Simulation summary

We ran r2SCAN on HSE06 geometries on a pair made of Hf-site La and a Cu interstitial defect in monoclinic HfO2 (charge +1, spin 1/2, about C1 symmetry, nucleus: Cu with 4 O at 1.91 to 1.92 Å and 2 Hf at 2.56 Å, part of the defect and with the most spin) (remark: transition-metal guests' couplings missed their lab check; much of the isotropic part may be the PAW potential's error; the orbital term is left out, and may be large) and found that its ⁶³Cu isotropic hyperfine constant is -354 MHz.